Compound & Symmetry & System & Functional & Integrated spin density summed over all Al sites [electrons] & Integrated spin density summed over all N sites [electrons] & Integrated spin density summed over all Ni sites [electrons] \\
\hline
wurtzite AlN & P63mc & Ni on Al's site, charge -1, spin 1, about Cs symmetry & DD-PBE0 on HSE06 geometries & 0.04 & 0.26 & 1.71 \\